Computed values

When dissolved Ge in NiAl (space group Pm-3m) (rich limits set by the pure elements or spontaneous vacancies, ignoring other compounds) is calculated with RPBE on r²SCAN geometries (remark: the same calculation in r2SCAN missed its lab check; this route is in doubt), the equilibrium activation energy Q for diffusion via Ni vacancies in the Ni-rich limit, measured from its lowest-energy site is 5.85 eV, the Q (V_Al mechanism, equilibrium, Ni-rich, from the most stable site) is 2.34 eV, the Q (V_Ni mechanism, equilibrium, Al-rich, from the most stable site) is 2.73 eV and the equilibrium activation energy Q for diffusion via Al vacancies in the Al-rich limit, measured from its lowest-energy site is 3.39 eV.
We ran r²SCAN+rVV10//rev-vdW-DF2 on C2H2 on the (10-11) surface of ruthenium (remark: the same calculation in rev-vdW-DF2 missed its lab check) and found that its adsorption energy (negative values indicate binding) is -3.71 eV and its ΔE_form (ref. CH4(g) and H2(g)) is 1.20 eV.
When interstitial Cl in amorphous In-Ga oxide (In:Ga = 3:1) (at a site where it rests at charge -1 as a chloride ion, with Cl bonded to In at 2.43 Å, In at 2.67 Å, In at 2.69 Å, Fermi level at the conduction band minimum, against ½Cl2) is calculated with DD-PBE0 (remark: a learned potential made the glass; not checked against measurements; one site in one model; includes a lasting rearrangement of the glass), the charged-state formation energy (q = -1) is -0.08 eV.
When Pca2_1 Hf0.5Zr0.5O2:(Al,Ga) with 3.12% Al and 3.12% Ga on the cation sublattice and 1.56% charge-compensating V_O on the O sublattice (stress-free, one quasi-random Hf15Zr15AlGaO63 cell) is calculated with LDA (remark: not checked against measurements), the lattice constant a is 5.182 Å, the b lattice parameter is 4.981 Å and the lattice constant c is 5.008 Å.
We ran detailed balance with unit sticking on RPBE//rev-vdW-DF2 on IrCp(CO)2 adsorbed on Al/Ir-terminated IrAl(110) (remark: the same calculation in rev-vdW-DF2 missed its lab check on binding energies) and found that its log10 k_des (s⁻¹) at 200 °C is 6.2, its log10 k_des (s⁻¹) at 300 °C is 8.4 and its log10 k_des (s⁻¹) at 400 °C is 9.9.
We ran r²SCAN+rVV10 on rutile TiO2 with 1 Al_Ti and 1 H_i per 8-f.u. cell (lowest arrangement found, (101) film clamped to the lattice of SnO2, space group P1) (remark: not checked against measurements; for one orientation of the dopants) and found that its average Al–ligand bond length is 1.932 Å, its d_min of Al bonds is 1.879 Å, its effective coordination number of Al is 5.8, its max. Al displacement from ideal site is 0.03 Å, its average Ti–ligand bond length is 1.941 Å and its d_min of Ti bonds is 1.781 Å.
We ran r²SCAN-D4//ωB97X-D3(BJ) on the gas-phase dissociation BH2(SiH3) → BH(SiH3) + H (remark: not checked against measurements) and found that its BDE at 0 K is 4.11 eV.
When P_Si in alpha-quartz silicon(IV) oxide (charge +1) is calculated with r²SCAN (remark: such values missed their lab check; the frozen core may make Si's shifts 10 to 20% too large), the initial-state Si 2p BE shift vs. the perfect crystal (avg. of 4 atoms, 3.1 Å from defect center) is 1.34 eV.
We ran PBEsol ΔSCF on r²SCAN+rVV10 geometries on a Hf atom (in Cl3Hf; bonded to 3 Cl, and to 3 O of the surface) of the adsorbed product of the step O-H* + HfCl4 → O-HfCl3* + HCl on amorphous Al2O3 with 7.2 OH per nm² (coverage 0.90 per nm²) (remark: not checked against measurements; one small patch, and a learned potential made the glass; the surface is metastable, as it has a lower form; the product may have lower forms; less sure for a transition metal in a compound) and found that its Hf 4f7/2 core-level shift with respect to Hf bound to 4 Cl atoms in gaseous HfCl4 is -2.12 eV.
When As on Si's site in beta-Si3N4 (space group P63/m) (in its lowest form at each charge) is calculated with HSE06 (remark: not checked against measurements), the minimum principal component of the elastic dipole tensor, charge state +1, Fermi level at the valence band maximum (positive for expansion) is 3.0 eV, the elastic dipole tensor, middle principal component, q = +1, EF at VBM, positive if the defect expands the lattice is 3.9 eV and the most positive principal value of the elastic dipole tensor for charge state +1, Fermi level pinned at the VBM (positive for an expansive defect) is 4.7 eV.
When cyclo[CCCHCHCH](ads) → CCHCHCHC(ads) on Mo(110) is calculated with rev-vdW-DF2 (remark: this method missed its lab check), the Ea from the adsorbed reactant is 0.83 eV.
We ran scalar-relativistic MP2 on an isolated system of one neutral phosphorus atom and one neutral thallium atom (lowest electronic state found, relative to the separate atoms) (remark: not checked against measurements) and found that its two-body interaction energy at 0.5 Å separation is 1759.7 eV, its two-body interaction energy at 0.6 Å separation is 995.5 eV, its two-body interaction energy at 0.7 Å separation is 600.5 eV, its two-body interaction energy at 0.8 Å separation is 365.9 eV and its two-body interaction energy at 0.9 Å separation is 224.4 eV.
We ran RPBE//r²SCAN+rVV10 on trichloro(propyl)silane adsorbed on W (110), bare (1.13 nm² cell) (remark: not checked against measurements) and found that its non-dissociative adsorption energy (negative if bound) is 0.53 eV.
When the reaction Hacac → C5H7O2* + H* (Hacac = acetylacetone (enol)) on AlN(0001) with 75% of the surface Al atoms bearing NH2 and 25% bearing NH3 (1.00 nm² cell, gas at 10 Pa) is calculated with transition-state theory on HSE06-D3(BJ)//r²SCAN+rVV10 (remark: r2SCAN+rVV10 missed its lab check on sticking probabilities; from a constrained structure, not a true saddle; the polar slab has an unscreened field; with estimated vibrations), the Ea(from adsorbed state, 250 °C) in the Arrhenius rate law is 0.63 eV, the lg(k/s⁻¹) for the reaction starting from the adsorbed state, 250 °C is 6.8, the common logarithm of the rate coefficient for the reverse process (per second) at 250 °C is 7.2 and the log10 of the gross forward rate per site in s⁻¹ at 250 °C, not corrected for the reverse reaction is -1.1.
We ran HISS on nitrogen vacancy (V_N) in the vicinity of the Al2O3/GaN(0001) interface (4.1 Å into the GaN from interface 1, the Ga face, (0001), of GaN against Al2O3, at a site bonded to 4 Ga) (remark: one site in one model; the same calculation in HSE06 missed its lab check) and found that its U_eff = E(q+1) + E(q−1) − 2E(q) at q = +2 is -0.05 eV, its U_eff = E(q+1) + E(q−1) − 2E(q) at q = +1 is 2.61 eV and its U_eff = E(q+1) + E(q−1) − 2E(q) at q = 0 is 0.06 eV.
When the reaction AlH(CH3)2Cl* + Cu* → Al(CH3)2Cl* + CuH* on Al-terminated θ-CuAl2(001) is calculated with harmonic transition-state theory on r²SCAN+rVV10//rev-vdW-DF2 (remark: the same calculation in rev-vdW-DF2 missed its lab check on barriers; an adsorbate has partly split; the surface itself rearranges), the log10 of the forward reaction rate per site in s⁻¹ at unit coverages and 200 °C is 8.9, the log10 of the forward reaction rate per site in s⁻¹ at unit coverages and 300 °C is 9.7 and the log10 of the forward reaction rate per site in s⁻¹ at unit coverages and 400 °C is 10.2.
When gaseous SnBr4 (name: tin tetrabromide) is calculated with binary-encounter-Bethe (BEB) theory on Hartree-Fock orbitals with an ωB97M-V threshold (remark: not checked against measurements), the electron-impact TICS at 12 eV is 0.414 Å², the electron-impact TICS at 15 eV is 3.39 Å², the electron-impact TICS at 20 eV is 8.42 Å², the electron-impact TICS at 30 eV is 14.3 Å², the electron-impact TICS at 50 eV is 18.2 Å² and the electron-impact TICS at 70 eV is 18.4 Å².
When the reaction CC(O)CHC(C)O* → CHC(C)O* + CCO* on Rh(211) precovered with 5.6 O per nm² (1.07 nm² cell) is calculated with harmonic transition-state theory on r²SCAN+rVV10//rev-vdW-DF2 (remark: the same calculation in rev-vdW-DF2 missed its lab check on clean surfaces' barriers; the layer rearranges into a higher form than its reference, and a lower one may exist; the search may have missed a lower arrangement of the layer; the slab's lower magnetic state isn't used), the log₁₀ of the forward rate constant kf (s⁻¹) at 200 °C is 2.1, the log₁₀ of the forward rate constant kf (s⁻¹) at 300 °C is 4.1, the log₁₀ of the forward rate constant kf (s⁻¹) at 400 °C is 5.5 and the log10 kb (s⁻¹ per site, unit coverages) at 300 °C is 2.1.
When the reaction Ti(N(CH3)2)2(C2H5)Cl* → Ti(N(CH3)2)2Cl* + C2H5* on Al-terminated γ-TiAl(110) is calculated with optB88-vdW//rev-vdW-DF2 (remark: the same calculation in rev-vdW-DF2 missed its lab check), the Ea from the adsorbed reactant is 0.62 eV.
When WN in the amorphous state (without spin, neighbours within 0.45 Å of the summed covalent radii) is calculated with r²SCAN (remark: a learned potential made the glass), the average number of W neighbors per N atom is 4.36, the average number of N neighbors per W atom is 4.36 and the average first-shell coordination of W by W is 9.13.
When the gas-phase reaction SiCl2(OiPr)2 → SiCl(OiPr)2 + Cl is calculated with a collision-limit estimate on ωB97M(2)//PBE0-D3(BJ) (remark: not checked against measurements), the upper limit of log10 k∞ (k∞ in s⁻¹) at 200 °C is -35.7, the upper limit of log10 k∞ (k∞ in s⁻¹) at 300 °C is -26.4 and the upper limit of log10 k∞ (k∞ in s⁻¹) at 400 °C is -19.8.
When the gas-phase reaction WCl5 + SiH3NHSiH3 → W(N(SiH3)2)Cl4 + HCl (second reactant: a molecular model of an imide bridge; surface modeled: silicon nitride) is calculated with transition-state theory with Eckart tunneling on ωB97M-V//ωB97X-D3(BJ) (ωB97X-V for some structures) (remark: not checked against measurements; strong spin-orbit coupling is left out), the base-10 logarithm of the high-pressure-limit probability of reaction per collision at 100 °C is -10.0, the base-10 logarithm of the high-pressure-limit probability of reaction per collision at 200 °C is -9.2, the base-10 logarithm of the high-pressure-limit probability of reaction per collision at 300 °C is -8.6 and the base-10 logarithm of the high-pressure-limit probability of reaction per collision at 400 °C is -8.2.
When an O atom (bonded to 3 In and 1 Zn; 3.23 Å from the defect) at an O vacancy holding two H (charge 0; as two H on metals; the missing O was bonded to 3 In and 1 Ga; nearest metals Ga at 1.8 Å, In at 2.3 Å, In at 2.7 Å, In at 2.7 Å and In at 3.4 Å) in a-InGaZnO (In:Ga:Zn = 3:1:1) is calculated with LAK on r²SCAN geometries (remark: such values missed their lab check; a learned potential made the glass), the ¹⁷O quadrupole coupling C_Q (eQV_zz/h) is 2.31 MHz.
When the a fault with a vector of about [0 -0.5 0.33], which began as the Mo-rich antiphase boundary on (0 0 1) with displacement vector 1/3[0 0 1] in C11b MoSi2 is calculated with PBEsol + Landauer transport (remark: the same calculation in r2SCAN missed its lab check on pure metals' clean boundaries; it slid to another displacement vector as it relaxed; sensitive to the cell, as the crystal has few channels), the areal resistance is 18.5 fΩ m², the average electron reflection coefficient is 72.0 % and the Landauer conductance per unit area is 0.03897 ×10¹⁵ S/m².